Within DFT-LDA, an As dopant on a Si site (AsSi) (9-fold site) in pentaniobium trisilicide in Fmmm (1 in 12) (remark: doubtful: it includes the strain energy of another functional's geometry) is found to have an energy of substitution of 0.52 eV.

Within HSE06+D3(BJ), a Zr dopant on a Hf site (ZrHf) in Hf₂PSe₂ in R3̄m (1 in 14) is found to have a DOS near EF (about ±0.4 eV) of 0.236 states/eV per atom.

Within r2SCAN meta-GGA, a neutral Yb vacancy (VYb) in ytterbium(III) phosphide in Fm3̄m (32-atom cell) (remark: doubtful) is found to have a DOS near EF (about ±0.4 eV) of 4.461 states/eV per atom.

A neutral P vacancy (VP) (next to 1 Al, 2 Ga and 1 In) in AlGaInP₃ in P2₁ (24-atom cell, from the pure elements) was studied in DFT-LDA (remark: doubtful: it includes the strain energy of another functional's geometry), where its energy of formation equals 3.22 eV.

Cd₃ZnAs₄O₁₄ in P1 was studied in MACE-MPA-0 (machine-learned potential), where its ΔHf equals -1.41 eV/atom.

Within r2SCAN+rVV10, a vanadium dopant on an Ir site in IrCa₄O₆ in R3̄c (1 in 4) is found to have a calculated largest spacing between adjacent energy levels near the Fermi level of 2.327 eV and a calculated energy of the lowest unoccupied state relative to the highest occupied state of 0.000 eV.

In₂PtSc in I4/mmm was studied in r2SCAN+SOC, where its calculated band-gap energy equals 0.00 eV.

The (110) face of Zn₃Zr₂Hf in P4/mmm (4.6 Å film) was studied in HSE06 hybrid DFT (remark: doubtful: the cell's symmetry or starting geometry may have kept it from a lower structure), where its work function φ equals 4.14 eV.

Within r2SCAN meta-GGA, a neutral Au vacancy (VAu) (10-fold site) in Au₃Mn₂ in Fmmm (30-atom cell) is found to have a DOS near EF (about ±0.4 eV) of 0.396 states/eV per atom, a total spin magnetic moment of the cell of 0.000 μB and a maximum site-projected spin moment of 4.154 μB.

Sn₄Au₄Cu₃Ag in C2/m was studied in HSE06 hybrid DFT (remark: doubtful: it includes the strain energy of another functional's geometry), where its ΔHf equals -0.08 eV/atom.

Within DFT (PBEsol), the (100) face of SnNi₃Pt₄ in I4/mmm (9.7 Å film) is found to have a calculated band-gap energy of 0.00 eV.

CoZr₂Ge₂ in C2/m was studied in r2SCAN+rVV10, where its ΔHf equals -0.78 eV/atom.